Relaxed structures from a DFT study of these cases:
- an O vacancy with added 2 H near the interface of amorphous SiO2 on amorphous InGaZnO4
- an O vacancy near the interface of amorphous SiO2 on amorphous InGaZnO4

They can include metastable forms and reference structures, such as a clean host or a free molecule. Learned potentials proposed many of the starting structures, and made any amorphous part.

A periodic cell (Ga20In20O149Si35Zn20), relaxed in r2SCAN:
244
Lattice="11 0 0 0 11 0 0 0 26.3236" pbc="T T T"
O 6.462 4.368 0.044
Si 9.275 10.012 0.044
O 9.778 0.486 0.202
O 4.364 2.585 0.24
O 7.58 9.929 0.169
O 4.657 10.226 0.233
O 6.849 1.764 0.333
O 1.532 7.495 0.537
Zn 8.89 2.033 0.646
Zn 0.304 5.917 0.667
Ga 6.238 0.109 0.765
In 5.382 5.905 0.915
O 1.962 10.404 0.925
O 9.357 5.938 1.096
O 6.666 7.488 1.119
O 9.964 9.053 1.181
In 2.07 1.567 1.932
Ga 0.907 8.877 1.858
In 8.635 7.589 1.978
O 8.995 3.154 2.206
O 0.876 4.78 2.221
O 6.009 10.858 2.545
O 4.371 5.47 2.633
Zn 4.478 9.542 2.618
O 2.688 8.585 2.848
Ga 10.593 3.61 2.919
Zn 2.649 4.499 2.921
O 10.828 7.47 3.025
O 5.971 2.914 3.136
O 3.395 0.161 3.279
O 0.501 2.065 3.345
O 0.495 10.07 3.374
Zn 7.804 2.513 3.531
O 3.162 2.805 3.629
O 8.132 8.639 3.708
Ga 5.586 4.579 3.798
Zn 3.618 7.166 3.821
Zn 7.337 10.353 3.906
In 4.996 1.301 4.032
O 7.017 5.731 3.951
Zn 0.54 6.02 4.08
Ga 2.181 10.033 4.122
O 5.11 8.33 4.239
O 8.533 0.862 4.286
O 10.267 4.52 4.56
O 2.441 5.808 4.552
In 10.631 0.677 4.66
In 10.021 8.429 4.711
Zn 6.836 7.513 4.887
Ga 2.528 2.266 5.26
O 6.117 10.977 5.32
O 1.723 0.63 5.441
O 4.79 4.678 5.461
In 8.336 5.023 5.455
O 7.261 3.202 5.563
O 2.625 9.11 5.658
O 8.704 7.056 5.83
O 10.475 9.976 5.927
O 4.244 1.958 5.975
O 0.271 7.083 5.973
Zn 4.984 9.383 5.956
Ga 3.125 5.058 6.198
O 10.111 1.91 6.342
In 7.929 1.299 6.385
O 1.852 3.628 6.365
Zn 10.839 3.704 6.374
Ga 1.824 7.771 6.613
Ga 5.603 3.566 6.752
O 6.235 8 6.904
O 9.46 4.857 7.31
O 2.962 6.51 7.273
In 1.967 10.616 7.291
Ga 9.98 6.741 7.387
O 6.138 1.905 7.623
O 6.633 4.973 7.625
O 4.204 10.187 7.574
Ga 4.528 0.999 7.693
O 8.057 10.635 7.657
Zn 9.961 9.985 7.782
O 4.015 4.041 7.918
Ga 7.5 8.886 7.905
O 2.763 1.355 8.243
O 1.568 8.732 8.217
Zn 5.683 6.636 8.335
O 9.213 8.203 8.275
Zn 10.381 1.767 8.392
Ga 2.409 3.144 8.438
O 0.326 0.1 8.548
O 8.508 2.288 8.456
Ga 7.947 4.072 8.627
O 0.36 6.266 8.686
O 0.568 3.349 8.773
Ga 6.866 1.46 9.379
In 2.278 6.995 9.372
O 4.34 7.628 9.416
Ga 10.747 4.806 9.595
O 6.813 9.011 9.631
O 5.057 0.712 9.666
In 4.749 9.612 9.735
O 6.635 3.304 9.922
Zn 4.861 4.136 9.865
O 8.922 4.971 9.925
Zn 0.909 9.694 10.026
O 3.15 3.091 10.246
O 6.216 6.046 10.427
O 3.398 5.614 10.572
O 2.838 10.139 10.713
O 7.671 0.683 10.84
In 3.109 1.158 10.91
In 8.327 9.609 10.924
O 10.271 10.32 10.862
O 1.367 8.026 11.071
Ga 7.879 5.849 11.23
O 0.481 5.03 11.286
Ga 4.731 6.728 11.307
O 9.733 2.533 11.401
Zn 2.298 4.288 11.5
O 8.916 7.306 11.67
Ga 10.531 0.91 11.804
In 7.709 2.64 11.812
O 1.236 1.611 11.914
O 4.741 8.5 11.991
O 5.674 2.499 12.314
In 0.121 6.927 12.345
Zn 10.535 3.864 12.58
O 7.591 4.633 12.586
In 2.675 8.95 12.694
O 7.562 9.475 12.859
O 3.557 1.097 12.998
O 4.528 5.7 13.044
O 9.893 0.074 13.396
O 2.395 4.167 13.428
O 2.162 6.875 13.362
Si 5.058 1.516 13.486
Ga 5.732 9.18 13.496
O 5.884 0.119 13.619
Zn 8.495 7.885 13.564
O 10.261 5.51 13.672
O 10.39 8.41 13.676
O 1.348 10.195 13.707
Zn 7.868 0.196 13.775
In 5.912 4.194 13.865
Si 3.071 5.616 13.86
In 1.859 2.008 13.958
O 8.172 2.096 14.001
O 10.817 2.691 14.105
Si 10.819 9.91 14.11
O 6.586 7.698 14.338
O 4.043 9.191 14.456
O 5.033 2.506 14.735
Si 9.432 2.549 14.949
Si 9.736 5.449 15.202
O 3.371 5.635 15.448
O 8.616 6.644 15.378
O 9.049 4.024 15.512
O 6.333 5.254 15.507
Si 6.955 6.697 15.575
O 10.392 10.046 15.682
O 2.014 1.966 15.951
Si 4.017 9.64 16.032
O 9.693 1.557 16.198
O 10.958 5.662 16.223
O 5.378 10.487 16.239
O 7.891 10.739 16.367
O 2.729 10.494 16.457
Si 9.493 0.008 16.612
O 4.384 3.696 16.947
Si 3.558 5.057 16.953
O 6.586 7.382 16.985
O 4.132 8.384 17.025
Si 2.432 0.964 17.116
Si 6.508 0.125 17.174
O 6.289 1.721 17.292
O 2.076 4.815 17.581
Si 0.574 5.405 17.684
Si 4.958 2.498 17.836
Si 5.189 7.45 17.812
O 4.403 6.051 17.919
O 3.766 1.406 17.952
O 9.868 10.737 18.146
O 1.26 0.828 18.23
O 0.637 6.863 18.386
O 10.628 4.427 18.573
O 6.508 10.486 18.664
Si 10.911 0.585 19.062
O 5.675 8.042 19.244
O 5.417 3.127 19.262
O 10.123 1.96 19.396
O 2.669 8.07 19.62
Si 1.304 7.215 19.799
Si 5.877 9.554 19.821
Si 10.442 3.462 19.86
O 4.373 9.991 20.267
O 0.217 10.785 20.422
O 3.261 3.66 20.618
Si 4.858 3.817 20.595
O 1.671 5.846 20.567
O 0.786 3.38 20.735
O 5.135 5.412 20.725
O 0.288 8.137 20.657
O 9.3 4.017 20.885
Si 3.391 8.849 20.854
Si 1.945 4.38 21.178
O 6.753 9.604 21.168
Si 0.641 9.558 21.371
O 4.177 7.74 21.747
O 2.229 9.579 21.706
O 5.503 3.084 21.866
Si 5.052 6.406 21.997
O 6.583 6.793 22.308
Si 9.073 3.774 22.473
O 6.148 0.693 22.706
O 7.963 2.627 22.679
Si 6.78 10.203 22.689
O 2.027 4.573 22.777
O 10.861 9.634 22.765
Si 6.404 2.265 22.9
O 8.961 7.781 22.892
O 8.361 10.37 23.026
O 10.445 3.407 23.245
O 8.501 5.155 23.182
Si 7.861 6.663 23.247
O 4.423 5.604 23.277
Si 9.45 9.25 23.406
O 6.057 9.266 23.775
Si 2.995 5.143 23.927
O 5.953 2.728 24.382
O 2.348 6.487 24.582
Si 10.797 3.581 24.842
O 7.443 6.751 24.832
O 3.188 3.969 25.025
O 9.611 9.206 25.002
O 2.772 9.136 25.123
O 2.955 0.92 25.258
O 1.068 2.71 25.334
O 10.854 5.154 25.255
O 9.312 3.214 25.519
In 6.178 8.432 25.601
Si 2.694 7.608 25.69
Si 2.724 2.513 25.797
In 8.526 5.139 25.754
Si 5.839 2.878 25.976
Si 3.045 10.479 26.024
O 4.261 7.284 26.154

A periodic cell (Ga20In20O149Si35Zn20, charge -1, net moment 1 μB), relaxed in r2SCAN:
244
Lattice="11 0 0 0 11 0 0 0 26.3236" pbc="T T T"
O 6.797 4.507 0.035
O 7.605 10.011 0.122
Si 9.289 10.05 0.102
O 4.685 10.251 0.134
O 6.677 1.877 0.393
O 9.789 0.524 0.469
O 4.514 3.693 0.595
Zn 0.473 5.733 0.616
O 1.606 7.391 0.555
Zn 8.787 2.131 0.674
O 1.929 10.242 0.735
Ga 6.23 0.145 0.752
In 5.451 5.81 1.026
O 9.566 5.937 1.071
O 6.776 7.424 1.128
O 9.981 9.007 1.14
In 0.994 1.087 1.498
Ga 1.007 8.763 1.91
In 8.731 7.53 2.001
Zn 3.023 3.868 2.092
O 1.16 4.689 2.182
O 9.238 3.034 2.298
O 6.142 10.812 2.509
O 4.336 5.488 2.713
O 2.708 8.571 2.846
Zn 4.631 9.509 2.775
Ga 10.833 3.591 2.985
O 10.959 7.52 3.077
O 0.66 10.354 3.127
O 6.125 2.902 3.154
O 3.61 0.051 3.361
Zn 7.935 2.514 3.61
O 3.478 2.933 3.676
Zn 3.656 7.096 3.747
O 8.198 8.574 3.719
Ga 5.511 4.503 3.836
O 7.01 5.647 3.943
Zn 7.442 10.335 3.899
O 0.72 2.365 4.029
Zn 0.779 5.974 3.965
In 5.039 1.343 4.063
Ga 2.26 10.092 4.114
O 5.167 8.271 4.232
O 8.648 0.818 4.298
O 10.314 4.667 4.491
In 10.716 0.649 4.76
In 10.005 8.242 4.831
O 2.445 6.153 4.919
Zn 6.841 7.431 4.865
Ga 2.423 2.313 5.048
O 6.195 10.972 5.297
O 1.853 0.569 5.458
O 4.858 4.721 5.54
In 8.348 4.985 5.459
O 7.324 3.133 5.607
O 2.68 9.069 5.627
O 10.649 9.863 5.847
O 8.644 7.006 5.906
Zn 5.031 9.39 5.918
O 4.248 1.997 6.001
O 0.265 7.027 6.096
Zn 10.877 3.656 6.228
Ga 3.182 4.995 6.269
In 7.946 1.218 6.419
O 10.118 1.868 6.409
O 1.89 3.608 6.4
Ga 1.984 7.585 6.462
Ga 5.615 3.485 6.764
O 6.204 7.957 6.869
O 9.49 4.768 7.302
In 2.038 10.5 7.268
O 3.199 6.472 7.389
Ga 10.054 6.626 7.487
O 8.174 10.443 7.486
O 6.621 4.906 7.649
O 4.271 10.165 7.568
Ga 4.517 0.993 7.651
O 6.167 1.818 7.662
Zn 10.049 9.834 7.704
Ga 7.535 8.745 7.875
O 4.051 3.975 7.967
Zn 5.358 6.577 8.048
O 1.628 8.611 8.146
O 2.784 1.272 8.322
O 9.252 8.097 8.325
Zn 10.416 1.687 8.394
Ga 2.433 3.073 8.448
O 8.517 2.196 8.509
O 0.362 10.991 8.498
Ga 7.972 4.013 8.613
O 0.422 6.128 8.745
O 0.607 3.221 8.869
In 2.292 6.988 9.382
Ga 6.854 1.435 9.451
O 4.388 7.614 9.473
O 6.856 9.027 9.585
O 5.081 0.679 9.729
Ga 10.782 4.678 9.654
In 4.79 9.596 9.717
Zn 4.913 4.173 9.886
O 8.946 4.91 9.934
O 6.669 3.27 9.952
Zn 0.954 9.672 9.987
O 3.203 3.085 10.278
O 6.195 5.926 10.533
O 3.387 5.634 10.617
O 2.861 10.109 10.727
O 10.307 10.302 10.841
O 7.699 0.66 10.918
In 3.159 1.134 10.893
In 8.379 9.555 10.866
O 1.364 8.021 11.082
Ga 7.891 5.812 11.228
O 0.51 4.987 11.333
Ga 4.748 6.732 11.312
O 9.774 2.519 11.415
Zn 2.343 4.273 11.522
O 8.929 7.28 11.65
Ga 10.566 0.886 11.779
In 7.75 2.679 11.81
O 1.273 1.567 11.918
O 4.747 8.486 12.04
In 0.131 6.903 12.335
O 5.725 2.512 12.364
Zn 10.566 3.836 12.612
O 7.645 4.635 12.641
In 2.683 8.938 12.696
O 7.549 9.437 12.786
O 3.601 1.104 13.008
O 4.535 5.705 13.101
O 9.921 0.054 13.374
O 2.16 6.874 13.401
Zn 7.895 0.214 13.528
Si 5.095 1.525 13.522
O 2.407 4.169 13.464
Zn 8.489 7.875 13.537
Ga 5.747 9.187 13.511
O 5.918 0.12 13.644
O 10.224 5.498 13.645
O 10.378 8.386 13.67
O 1.356 10.15 13.755
In 1.893 2.009 13.932
In 5.932 4.212 13.882
Si 3.079 5.62 13.899
O 8.203 2.071 13.993
O 10.847 2.667 14.136
Si 10.813 9.881 14.114
O 6.638 7.753 14.414
O 4.071 9.209 14.499
O 5.063 2.516 14.777
Si 9.449 2.516 14.953
Si 9.734 5.424 15.178
O 8.636 6.619 15.426
O 9.065 3.995 15.52
O 6.322 5.289 15.537
O 3.369 5.646 15.498
Si 6.984 6.713 15.624
O 10.336 10.01 15.677
O 2.113 2.007 15.918
O 0.018 5.636 16.125
Si 4.045 9.682 16.061
O 9.695 1.525 16.207
O 5.368 10.584 16.282
O 2.73 10.504 16.489
O 7.884 10.724 16.535
Si 9.485 10.983 16.64
Si 3.564 5.116 17.015
Si 2.47 1.003 17.091
O 4.38 3.745 17.067
O 6.637 7.383 17.055
O 4.202 8.448 17.083
Si 6.493 0.178 17.251
O 6.311 1.784 17.379
Si 0.551 5.487 17.624
O 2.072 4.939 17.655
Si 4.955 2.519 17.913
Si 5.239 7.494 17.867
O 3.784 1.407 17.973
O 4.423 6.11 17.978
O 1.272 0.96 18.18
O 0.511 6.99 18.248
O 9.957 10.728 18.161
O 10.57 4.527 18.498
O 6.408 10.561 18.754
Si 10.94 0.692 19.013
O 10.079 2.037 19.281
O 5.702 8.085 19.318
O 5.34 3.06 19.404
O 2.55 8.1 19.576
Si 1.101 7.38 19.684
Si 10.34 3.544 19.758
Si 5.812 9.609 19.903
O 4.278 9.954 20.323
O 0.329 0.021 20.425
O 3.134 4.05 20.432
O 1.287 6.022 20.526
O 0.115 8.392 20.473
O 0.663 3.497 20.682
Si 4.714 3.838 20.652
O 9.106 4.046 20.702
O 5.326 5.333 20.842
Si 3.293 8.79 20.846
Si 1.764 4.589 21.064
Si 0.586 9.708 21.308
O 6.648 9.764 21.271
O 4.043 7.616 21.692
O 2.143 9.509 21.727
O 4.951 2.991 22.012
Si 5.038 6.388 22.035
Si 8.807 3.926 22.287
O 6.483 6.968 22.422
O 7.517 3.002 22.564
O 1.898 4.775 22.657
O 10.781 9.845 22.68
Si 6.699 10.344 22.802
O 6.02 0.814 22.912
O 8.894 8.027 22.852
Si 6.075 2.416 23.02
O 10.126 3.376 23.044
O 8.537 5.391 22.965
O 8.286 10.593 23.081
Si 7.862 6.849 23.218
O 4.391 5.536 23.278
Si 9.403 9.479 23.395
Si 2.955 5.006 23.846
O 6.062 9.341 23.874
Si 2.263 2.085 24.357
O 5.718 2.885 24.532
Si 10.531 3.416 24.622
O 2.998 3.554 24.601
O 2.427 6.209 24.793
O 7.591 6.864 24.825
O 0.71 2.316 24.862
O 9.695 9.456 24.972
O 2.879 8.959 25.063
O 2.921 0.808 25.181
O 10.862 4.911 25.185
O 9.11 3.134 25.392
In 8.661 5.236 25.727
Si 2.8 7.469 25.749
In 6.215 8.416 25.672
Si 3.094 10.344 25.933
Si 5.839 3.181 26.128
O 4.369 7.222 26.208

A periodic cell (Ga20In20O149Si35Zn20), relaxed in r2SCAN:
244
Lattice="11 0 0 0 11 0 0 0 26.3236" pbc="T T T"
O 6.8 4.523 0.004
O 7.577 9.966 0.148
Si 9.276 10.065 0.094
O 4.67 10.24 0.165
O 9.692 0.546 0.417
O 6.648 1.886 0.425
O 4.555 3.741 0.645
Zn 0.444 5.793 0.584
O 1.569 7.44 0.557
Ga 6.239 0.14 0.718
Zn 8.779 2.131 0.676
O 1.98 10.363 0.832
In 5.44 5.823 0.965
O 9.548 5.976 1.04
O 6.713 7.456 1.154
O 9.981 9.032 1.152
In 2.038 1.339 1.88
Ga 0.938 8.784 1.882
In 8.696 7.548 1.97
Zn 3.064 4.095 2.123
O 1.135 4.688 2.127
O 9.069 3.252 2.208
O 6.066 10.836 2.496
Zn 4.583 9.479 2.633
O 4.387 5.514 2.729
O 2.761 8.55 2.806
Ga 10.735 3.613 2.851
O 10.953 7.442 3.038
O 3.46 0.11 3.172
O 0.524 1.995 3.2
O 6.048 2.928 3.16
O 0.608 10.111 3.264
Zn 7.893 2.549 3.538
O 3.207 2.706 3.458
O 8.229 8.622 3.69
Ga 5.642 4.589 3.82
Zn 3.715 7.125 3.771
O 7.097 5.72 3.914
Zn 7.423 10.342 3.851
In 5.049 1.28 3.966
Zn 0.81 5.955 3.957
Ga 2.258 9.999 4.078
O 8.595 0.867 4.236
O 5.201 8.331 4.207
O 10.434 4.543 4.477
In 10.691 0.651 4.603
In 10.092 8.327 4.746
O 2.482 6.178 4.896
Zn 6.91 7.504 4.867
Ga 2.594 2.284 5.153
O 6.185 10.977 5.251
O 1.794 0.633 5.352
In 8.478 5.015 5.372
O 4.839 4.658 5.465
O 7.362 3.22 5.56
O 2.698 9.115 5.629
O 8.728 7.036 5.828
O 4.294 1.952 5.893
Zn 5.059 9.403 5.913
O 10.56 9.955 5.851
O 0.304 7.085 6.055
O 1.907 3.64 6.24
In 7.986 1.278 6.349
O 10.18 1.909 6.275
Zn 10.923 3.702 6.348
Ga 3.205 5.033 6.262
Ga 2.006 7.622 6.477
Ga 5.678 3.547 6.734
O 6.252 7.989 6.858
In 2.008 10.555 7.212
O 9.511 4.835 7.272
O 3.211 6.504 7.38
Ga 10.06 6.712 7.431
O 4.277 10.181 7.538
Ga 4.552 0.999 7.642
O 6.179 1.875 7.579
O 8.117 10.567 7.553
O 6.609 4.961 7.655
Zn 10.013 9.925 7.707
O 4.037 3.985 7.901
Ga 7.531 8.831 7.887
Zn 5.437 6.628 8.107
O 1.655 8.668 8.136
O 2.79 1.324 8.173
Zn 10.432 1.726 8.32
O 9.251 8.171 8.279
O 8.552 2.264 8.404
O 0.37 0.051 8.475
Ga 2.469 3.092 8.484
Ga 7.984 4.065 8.589
O 0.623 3.314 8.735
O 0.425 6.203 8.711
Ga 6.902 1.446 9.356
In 2.309 7.022 9.378
O 4.4 7.636 9.472
O 5.09 0.72 9.642
Ga 10.795 4.747 9.614
O 6.855 9.029 9.602
In 4.793 9.624 9.704
O 6.696 3.271 9.902
Zn 4.947 4.191 9.88
O 8.96 4.95 9.9
Zn 0.977 9.696 9.975
O 3.223 3.078 10.262
O 6.2 5.932 10.518
O 3.408 5.628 10.582
O 2.887 10.14 10.712
O 7.713 0.665 10.819
O 10.324 10.318 10.81
In 8.386 9.58 10.885
In 3.202 1.149 10.954
O 1.389 8.038 11.08
Ga 7.902 5.812 11.222
O 0.515 4.992 11.303
Ga 4.754 6.733 11.324
O 9.776 2.521 11.386
Zn 2.352 4.288 11.511
O 8.935 7.277 11.653
Ga 10.583 0.897 11.766
In 7.742 2.628 11.79
O 1.29 1.591 11.906
O 4.75 8.49 12.043
O 5.712 2.485 12.325
In 0.149 6.907 12.337
Zn 10.54 3.849 12.594
O 7.664 4.602 12.604
In 2.695 8.936 12.72
O 7.567 9.451 12.802
O 3.606 1.102 13.045
O 4.547 5.695 13.083
O 9.927 0.057 13.348
O 2.419 4.16 13.442
O 2.178 6.862 13.387
Si 5.112 1.525 13.526
Zn 8.502 7.873 13.544
Ga 5.749 9.185 13.524
O 5.925 0.115 13.645
Zn 7.909 0.188 13.641
O 10.262 5.502 13.662
O 10.395 8.393 13.652
O 1.361 10.167 13.743
In 1.881 2.018 13.945
In 5.968 4.213 13.874
Si 3.092 5.606 13.894
O 8.201 2.066 13.98
O 10.837 2.668 14.115
Si 10.818 9.89 14.1
O 6.642 7.755 14.407
O 4.068 9.197 14.51
O 5.116 2.527 14.767
Si 9.444 2.519 14.946
Si 9.744 5.427 15.192
O 8.641 6.628 15.409
O 9.056 3.999 15.499
O 6.332 5.293 15.524
O 3.375 5.616 15.49
Si 6.986 6.719 15.624
O 10.314 10.015 15.652
O 2.119 2.006 15.924
Si 4.033 9.674 16.077
O 9.685 1.523 16.196
O 10.992 5.625 16.185
O 5.355 10.582 16.277
O 2.715 10.499 16.493
O 7.867 10.726 16.524
Si 9.473 10.98 16.636
Si 3.564 5.083 17.012
Si 2.453 0.997 17.104
O 4.394 3.72 17.062
O 6.625 7.385 17.051
O 4.193 8.447 17.106
Si 6.475 0.157 17.267
O 6.298 1.759 17.417
O 2.074 4.884 17.645
Si 0.549 5.42 17.674
Si 4.942 2.503 17.94
Si 5.228 7.474 17.876
O 3.764 1.396 17.992
O 4.417 6.088 17.964
O 9.945 10.7 18.148
O 1.239 0.961 18.172
O 0.52 6.889 18.361
O 10.585 4.434 18.537
O 6.373 10.508 18.754
Si 10.927 0.647 19.024
O 10.042 1.969 19.334
O 5.694 8.035 19.336
O 5.313 3.056 19.428
O 2.556 7.975 19.685
Si 10.321 3.474 19.811
Si 1.097 7.274 19.803
Si 5.792 9.56 19.919
O 4.261 9.877 20.369
O 0.342 10.94 20.406
O 3.08 3.967 20.463
O 0.11 8.315 20.55
Si 4.662 3.796 20.687
O 1.255 5.938 20.693
O 0.628 3.405 20.752
O 9.092 4.003 20.753
O 5.229 5.301 20.914
Si 3.284 8.723 20.932
Si 1.734 4.478 21.166
Si 0.577 9.658 21.34
O 6.644 9.74 21.277
O 4.019 7.578 21.831
O 2.128 9.47 21.782
O 4.918 2.946 22.039
Si 4.981 6.317 22.145
Si 8.801 3.883 22.34
O 6.446 6.873 22.495
O 7.487 2.994 22.624
O 10.748 9.834 22.694
O 1.913 4.563 22.768
O 8.859 8.002 22.846
Si 6.675 10.32 22.806
O 6.005 0.789 22.936
Si 6.042 2.389 23.049
O 8.554 5.356 23.037
O 10.124 3.315 23.086
O 8.255 10.563 23.115
Si 7.851 6.816 23.244
O 4.344 5.449 23.397
Si 9.377 9.448 23.406
O 6.01 9.319 23.866
Si 2.896 4.94 23.978
O 5.656 2.859 24.561
Si 10.517 3.385 24.663
O 2.349 6.244 24.788
O 2.891 3.596 24.925
O 7.594 6.876 24.856
O 0.662 2.291 25.024
O 9.658 9.399 24.987
O 2.809 9.002 25.095
O 2.934 0.82 25.159
O 10.867 4.888 25.202
O 9.07 3.149 25.398
Si 2.197 2.247 25.578
In 8.667 5.231 25.702
Si 2.755 7.496 25.738
In 6.21 8.409 25.653
Si 3.078 10.372 25.95
Si 5.848 3.194 26.134
O 4.323 7.234 26.189

A periodic cell (Ga20In20O149Si35Zn20, charge -2), relaxed in r2SCAN:
244
Lattice="11 0 0 0 11 0 0 0 26.3236" pbc="T T T"
O 6.78 4.514 0.013
O 7.56 10.034 0.106
Si 9.243 10.046 0.08
O 9.752 0.544 0.343
O 4.64 10.226 0.253
O 6.648 1.887 0.393
O 4.511 3.709 0.617
Zn 0.46 5.737 0.612
O 1.59 7.395 0.576
Zn 8.732 2.144 0.659
Ga 6.195 0.159 0.77
O 1.838 10.261 0.829
In 0.918 1.304 1.002
In 5.434 5.817 1.003
O 9.542 5.937 1.055
O 6.749 7.44 1.137
O 9.916 9.053 1.168
Ga 1.016 8.771 1.942
In 8.719 7.522 1.998
Zn 3.053 3.863 2.089
O 1.188 4.678 2.169
O 9.253 3.018 2.284
O 6.163 10.85 2.536
O 4.369 5.492 2.726
O 2.759 8.556 2.839
Zn 4.652 9.504 2.751
Ga 10.883 3.528 2.941
O 10.955 7.451 3.024
O 6.155 2.912 3.17
O 3.647 0.02 3.43
O 0.589 10.096 3.365
Zn 7.967 2.527 3.615
O 3.499 2.912 3.668
O 8.232 8.587 3.717
Ga 5.561 4.524 3.832
Zn 3.7 7.098 3.755
O 7.052 5.669 3.941
Zn 0.814 5.945 3.917
Zn 7.481 10.342 3.891
In 5.076 1.341 4.071
O 0.746 2.365 4.064
Ga 2.287 10.053 4.133
O 5.212 8.278 4.238
O 8.675 0.834 4.295
O 10.353 4.641 4.455
In 10.75 0.631 4.741
In 10.105 8.319 4.761
O 2.467 6.144 4.908
Zn 6.904 7.459 4.871
Ga 2.45 2.285 5.04
O 6.259 10.977 5.323
In 8.418 5.001 5.42
O 1.863 0.552 5.485
O 4.891 4.718 5.536
O 7.374 3.156 5.617
O 2.728 9.059 5.656
O 8.722 7.023 5.87
Zn 5.059 9.4 5.909
O 10.471 9.924 5.928
O 4.271 1.985 6.005
O 0.302 7.085 6.075
Zn 10.914 3.64 6.164
Ga 3.207 4.987 6.246
In 7.989 1.21 6.409
O 10.148 1.867 6.403
O 1.929 3.595 6.405
Ga 2.019 7.579 6.468
Ga 5.662 3.497 6.761
O 6.244 7.972 6.876
O 9.528 4.784 7.29
In 2.075 10.509 7.291
O 3.219 6.454 7.387
Ga 10.053 6.674 7.431
O 6.21 1.839 7.648
O 4.307 10.171 7.57
Ga 4.566 0.998 7.66
O 6.639 4.922 7.668
O 8.099 10.548 7.711
Zn 10.012 9.899 7.789
Ga 7.53 8.778 7.917
O 4.095 3.975 7.972
Zn 5.379 6.575 8.037
O 1.667 8.626 8.163
O 9.249 8.125 8.328
O 2.831 1.28 8.352
Zn 10.473 1.725 8.374
Ga 2.474 3.088 8.438
O 0.399 0.017 8.521
O 8.574 2.214 8.508
Ga 8.008 4.019 8.593
O 0.419 6.178 8.723
O 0.655 3.251 8.882
Ga 6.949 1.387 9.406
In 2.3 6.991 9.379
O 4.405 7.603 9.467
Ga 10.794 4.717 9.613
O 6.853 8.942 9.644
O 5.144 0.665 9.712
In 4.81 9.588 9.716
O 6.718 3.233 9.937
Zn 4.969 4.143 9.881
O 8.958 4.923 9.926
Zn 0.98 9.67 9.981
O 3.248 3.098 10.287
O 3.354 5.657 10.634
O 6.176 5.869 10.553
O 2.891 10.109 10.726
O 10.319 10.274 10.832
O 7.738 0.632 10.932
In 3.183 1.137 10.862
In 8.398 9.513 10.874
O 1.374 8.031 11.091
Ga 7.891 5.798 11.221
O 0.507 4.996 11.313
Ga 4.74 6.721 11.305
O 9.781 2.512 11.403
Zn 2.338 4.268 11.509
Ga 10.567 0.875 11.747
O 8.924 7.268 11.655
In 7.753 2.672 11.786
O 1.28 1.549 11.89
O 4.746 8.467 12.047
In 0.14 6.899 12.331
O 5.73 2.507 12.354
Zn 10.568 3.836 12.588
O 7.658 4.625 12.64
In 2.686 8.937 12.694
O 7.552 9.415 12.795
O 3.603 1.102 12.99
O 4.529 5.688 13.104
O 9.926 0.051 13.351
O 2.158 6.868 13.403
Zn 7.894 0.214 13.466
Si 5.095 1.518 13.508
O 2.393 4.16 13.456
Zn 8.489 7.857 13.549
Ga 5.747 9.178 13.51
O 5.916 0.111 13.624
O 10.234 5.493 13.641
O 10.379 8.383 13.662
O 1.355 10.15 13.759
In 1.886 1.99 13.91
In 5.935 4.2 13.868
Si 3.07 5.607 13.894
O 8.199 2.06 13.972
O 10.844 2.664 14.117
Si 10.808 9.881 14.103
O 6.622 7.745 14.425
O 4.065 9.214 14.495
O 5.065 2.504 14.766
Si 9.444 2.507 14.93
Si 9.729 5.411 15.169
O 8.627 6.608 15.409
O 9.054 3.984 15.498
O 6.319 5.27 15.529
O 3.35 5.642 15.496
Si 6.974 6.696 15.623
O 10.314 10.008 15.662
O 2.1 1.978 15.9
O 10.997 5.622 16.133
Si 4.039 9.677 16.059
O 9.687 1.522 16.188
O 5.356 10.587 16.279
O 2.721 10.487 16.502
O 7.87 10.727 16.54
Si 9.472 10.983 16.63
O 4.355 3.738 17.048
Si 3.541 5.11 17.012
Si 2.456 0.992 17.089
O 6.635 7.352 17.063
O 4.208 8.434 17.067
Si 6.479 0.181 17.253
O 6.294 1.786 17.378
Si 0.529 5.484 17.636
O 2.05 4.932 17.652
Si 4.937 2.523 17.908
Si 5.232 7.48 17.868
O 3.77 1.406 17.965
O 4.406 6.102 17.973
O 9.948 10.731 18.148
O 1.259 0.957 18.178
O 0.495 6.997 18.236
O 10.543 4.532 18.512
O 6.39 10.56 18.753
Si 10.925 0.692 19.014
O 10.066 2.039 19.276
O 5.691 8.084 19.311
O 5.324 3.083 19.386
O 2.534 8.101 19.57
Si 1.088 7.373 19.678
Si 10.323 3.542 19.776
Si 5.788 9.607 19.902
O 4.253 9.954 20.305
O 0.295 0.005 20.419
O 3.11 4.014 20.436
O 1.282 5.995 20.476
O 0.101 8.378 20.476
Si 4.694 3.845 20.648
O 0.643 3.493 20.692
O 9.09 4.031 20.729
O 5.268 5.355 20.828
Si 3.27 8.794 20.845
Si 1.752 4.579 21.076
Si 0.562 9.701 21.314
O 6.617 9.759 21.273
O 4.026 7.633 21.695
O 2.118 9.506 21.724
O 4.989 3.007 21.991
Si 4.998 6.388 22.048
Si 8.81 3.904 22.322
O 6.457 6.955 22.409
O 7.533 2.964 22.602
O 1.879 4.846 22.647
O 10.747 9.822 22.68
O 8.866 8 22.831
Si 6.665 10.336 22.809
O 6.003 0.809 22.914
Si 6.066 2.411 23.026
O 8.503 5.37 22.992
O 10.14 3.381 23.068
O 8.255 10.563 23.09
Si 7.826 6.835 23.218
O 4.362 5.546 23.291
Si 9.371 9.445 23.392
Si 2.912 5.02 23.876
O 6.013 9.338 23.876
Si 2.27 2.034 24.153
O 5.689 2.885 24.53
Si 10.548 3.407 24.654
O 2.916 3.612 24.652
O 2.387 6.292 24.751
O 7.553 6.875 24.824
O 0.701 2.315 24.962
O 9.644 9.39 24.973
O 2.839 9.015 25.138
O 10.842 4.928 25.189
O 2.846 0.876 25.411
O 9.094 3.152 25.395
In 8.652 5.243 25.7
In 6.174 8.425 25.681
Si 2.769 7.499 25.756
Si 3.039 10.387 26.035
Si 5.813 3.192 26.119
O 4.343 7.228 26.201
